PET-OMat-S (machine-learned potential) run on Mg3Sc4Rh (P4/mmm) (remark: without LO-TO splitting) finished: highest optical phonon frequency at Γ = 299 cm^-1
SOGGA run on MgGaNO (Pca21), (100) surface, 11.2 Å film finished: ionisation energy = 4.95 eV
DFT (r2SCAN) run on SnPbSe2 (P4/nmm), (100) face, 4.4 Å film finished: ionisation energy = 4.87 eV
DFT (PBEsol) run on Al2Pt4LaMg (R-3m) finished: compression modulus = 133 GPa
DFT (PBEsol) run on Zn6Ca2Si3 (P31m), neutral zinc-on-calcium antisite defect, 33-atom cell, from the pure elements (remark: doubtful: the cell's symmetry or starting geometry may have kept it from a lower structure) finished: formation energy E_f = 3.31 eV
DFT (PBEsol) run on AuZr2C (Cmcm), (001) face, 7.0 Å film finished: work function = 3.97 eV
hybrid DFT (HSE06) run on Sn2AlPd6 (P-62m), (10-10) face, 18.2 Å film finished: work function = 4.57 eV
PET-OMat-S (machine-learned potential) run on GeSi3 (P-4m2), tin incorporated on the silicon sublattice (site 3 of 4), 1 in 24 finished: substitutional energy = 0.52 eV